With r2SCAN+rVV10, we obtain for the reaction APTES → C9H22NO3Si* + H* (by N-H scission, with the H going to the surface's N; APTES = (3-aminopropyl)triethoxysilane) on clean (100) surface of TiN (1.16 nm² periodic slab model) (remark: crowded by its periodic images) a net Bader charge of the reacting Ti atom at the TS of 1.93 e and a net Bader charge of the reacting H atom at the TS of 0.46 e.